One H2 molecule in hydrogenated amorphous silicon nitride (SiN:H) with 20% H (modelled as Si44N62H26) (at one cell's bottleneck, in a ring of 6 Si and 6 N atoms, centred 1.23 Å from the nearest atom of the undisturbed glass, closest contact H to H 1.65 Å) was studied in PBE0-D3(BJ) on r2SCAN+rVV10 geometries (remark: not checked against measurements; the glass is a bond-switching model), where its permeation barrier (highest point on the lowest-barrier path through the glass, relative to the free gas) equals 1.41 eV and its diffusion activation energy ED (maximum along the most favourable pathway through the glass, measured from the most stable site) equals 1.60 eV.
GaAs:Ge (F-43m, N_Ge = 8.1×10²⁰ cm⁻³, 3.7% of Ga sites) (non-SOC calculation, ordered array of neutral impurities, host at its undoped r2SCAN lattice constants) was studied in HSE06 on r2SCAN geometries (remark: not checked against measurements; the conduction band edge is ill-defined), where its shift with doping of the lowest-lying state of the split conduction band minimum (CBM) equals -0.456 eV, its Bloch spectral weight of the lowest-lying level of the split CB edge equals 43 %, its shift with doping of the next-to-lowest level of the split conduction band minimum (CBM) equals 0.119 eV and its unfolding weight of the second CBM sublevel in order of increasing energy equals 56 %.
Within r2SCAN+rVV10, the etch step (*Si)3SiCl + HF(g) → (*Si)3SiF + HCl(g) (HF replacing Cl) on Si(111) surface with each topmost Si atom bonded to one Cl atom (cell area 1.15 nm²) is found to have a change in the slab's outward dipole per simulation cell on going from the unreacted surface to the saddle point of 0.08 e Å, a transition-state Hirshfeld charge of the reacting silicon atom of 0.15 e, a transition-state Hirshfeld charge of the reacting chlorine atom of -0.05 e, a transition-state Hirshfeld charge of the reacting fluorine atom of -0.12 e, a transition-state Hirshfeld charge of the reacting hydrogen atom of 0.10 e and an outward dipole difference per cell, μ_final − μ_initial, between the surfaces after and before the step, with any gaseous product desorbed of -0.04 e Å.
a near-interface O dangling bond bonded to two Hf for a-HfO2 on 1L-MoS2 (1.2 Å into the amorphous HfO2 from interface 1, Fermi level at the VBM of monolayer MoS2, against H2 molecules) was studied in HSE06+D3(BJ) (remark: one site in one model; not checked against measurements), where its E^f (q = +1), H-passivated site as reference equals 2.49 eV, its E^f (q = 0), H-passivated site as reference equals 3.01 eV and its E^f (q = -1), H-passivated site as reference equals 3.07 eV.
A Si atom (in SiH; bonded to H, and to 3 W of the surface; one of 2 alike) of reacted Si2H6 (split into 2 × SiH3 (on W)) on bare (110)-oriented tungsten surface (adsorbed at a surface density of 0.88 × 10¹⁴ per cm²) was studied in r2SCAN+rVV10 (remark: other products may be lower), where its d(Si–H) equals 1.48 Å, its shortest adsorbate–surface Si–W distance equals 2.51 Å, its longest adsorbate–surface Si–W bond equals 2.54 Å and its height z (z = 0 at the top heavy atom of the adsorbate-free surface) equals 1.9 Å.
Within non-spin-polarized r2SCAN+rVV10//rev-vdW-DF2 in VASP, AlCl4* → AlCl3* + Cl* on RhAl(110) (remark: the same calculation in rev-vdW-DF2 missed its lab check; these minima needn't be the lowest) is found to have an Ea (forward, from the last local minimum before the TS) of 0.553 eV and a reverse Ea from the product-side minimum next to the TS of 0.746 eV.
tetragonal (P42/nmc) HfO2 with Mg on 6.25% of the cation sites and compensating vacancies on 3.12% of the O sites (clamped to the polar phase's (001) plane at 0% biaxial strain, in its own lowest orientation, one quasi-random Hf30Mg2O62 cell) was studied in HSE06 on r2SCAN+rVV10 geometries (remark: not checked against measurements; the tetragonal cell is distorted, and is tetragonal only on average), where its calculated Eg (counting any defect levels) equals 5.97 eV.
a reorganized amorphous Si3N4 surface with NH2 and NH terminations after HCl adsorption to a coverage of 6.9 nm⁻² (1.16 nm² supercell) was studied in HSE06//r2SCAN+rVV10 (remark: a rebuilt layer, which a real surface needn't reach; one patch of a glass that a learned potential made), where its highest occupied state of the slab's upper half relative to the vacuum level equals -6.46 eV and its LUMO energy of the top half of the slab with respect to the vacuum level equals -1.17 eV.
the gas-phase dissociative ionization e⁻ + V(OMe)2 → V(OMe)⁺ + OCH3 + 2 e⁻ was studied in r2SCAN-D4//ωB97X-D3(BJ) (remark: not checked against measurements), where its thermochemical onset at 0 K equals 11.13 eV.
SiClF3(ads) on Ti5Si3(0001) with Si/Ti termination was studied in rev-vdW-DF2 (remark: the program warned about an electronic state; some starts fell apart, so it may be short-lived), where its nearest-neighbour F_ads–Ti_surf distance equals 2.05 Å, its nearest-neighbour Si_ads–Ti_surf distance equals 2.64 Å, its nearest-neighbour Cl_ads–Ti_surf distance equals 2.56 Å, its length of the longest F-Si bond within the adsorbed species equals 1.79 Å and its d_Si–Cl of the adsorbed species equals 2.19 Å.
A Cu-for-Al substitution in α-Al2O3 (neutral defect with 2 unpaired electrons, concentration 1 × 10²⁰ cm⁻³) was studied in HSE06 (partly with r2SCAN force constants) + T-matrix and Boltzmann transport (remark: the same calculation in r2SCAN missed its lab check; leaves out scattering by the defect's spin or reorientation), where its average defect scattering rate of 2 THz phonons from mass contrast alone equals 0.15 ns⁻¹, its average defect scattering rate of 3 THz phonons from mass contrast alone equals 0.99 ns⁻¹, its average defect scattering rate of 4 THz phonons from mass contrast alone equals 4.6 ns⁻¹, its average defect scattering rate of 6 THz phonons from mass contrast alone equals 85 ns⁻¹, its average defect scattering rate of 8 THz phonons from mass contrast alone equals 80 ns⁻¹ and its average defect scattering rate of 12 THz phonons from mass contrast alone equals 36 ns⁻¹.
Within RPBE//r2SCAN+rVV10, the ligand transfer F* + Al(CH3)3 → CH3* + AlF(CH3)2, which hands CH3 to a top Ga atom (originally bonded to 3 F and 2 O; already with 1 CH3 in place of as many F) on β-Ga2O3(010) slab with a fluorinated surface holding 11.6 F per nm² (1.37 nm² supercell) (remark: not checked against measurements; the surface is metastable, as it has a lower form) is found to have an energy of reaction between the separated reactants and the separated products of -0.21 eV and a reaction energy from the separated reactants to the separated products, in the surface's lowest form found of -0.42 eV.
Within r2SCAN on r2SCAN+rVV10 geometries, a C atom (bonded to 2 C and S) of intact adsorbed PhSH on pristine TiN(100) (adsorbed at a surface density of 0.86 × 10¹⁴ per cm²) is found to have a ground-state q_Bader(C) of -0.30 e, a q_Bader(C) with the core hole (hole charge included) of -1.26 e and an adsorbate's uptake of Bader electrons in response to core ionisation (overstates the charge transfer) of 1.05.
Within PW6B95-D3(BJ)//ωB97X-D3(BJ), the gas-phase protolysis SiH2Cl2 + N2H4 → SiHCl2NHNH2 + H2 (remark: the same calculation in ωB97M-V missed its lab check on activation energies) is found to have an enthalpy barrier at 298 K with respect to the free reactants on the singlet potential energy surface of 124.6 kJ/mol.
Within ωB97M-V/SMD//B3LYP-D4, aqueous-phase silicon–oxygen bond scission by HF in silicon oxynitride modeled as the SiF3-OSi(NH2)3 cluster (3 extra explicit H2O, [etchant] = 1 M, associative pathway) (remark: this method missed its lab check) is found to have a ΔE_elec of hydrogen-transfer TS4 relative to infinitely separated reactants of -84.5 kJ/mol, a ΔE(INT4, adduct) vs. separated reactants of -95.7 kJ/mol, an electronic energy of the fifth transition state (Si–O bond breaking) relative to the isolated reactants of -92.2 kJ/mol and a relative electronic energy of the product complex (separated reactants set to zero) of -111.3 kJ/mol.
Within r²SCAN, an O atom (neighbours Zn at 1.97 Å (which has 4 O), Zn at 2.01 Å (3 O), Zn at 2.03 Å (4 O), In at 2.17 Å (6 O); 3.1 Å from the defect) at an O vacancy (charge 0; the missing O was bonded to 1 Ga and 2 Zn; nearest metals Ga at 1.5 Å, Zn at 1.6 Å, Zn at 2.0 Å, Zn at 3.5 Å and Zn at 3.6 Å) in amorphous multicomponent oxide with In, Ga and Zn cations in a mole ratio of 1:1:2 (remark: such values missed their lab check; a learned potential made the glass) is found to have a C_Q(¹⁷O) of 1.69 MHz and a η (EFG) of 0.87.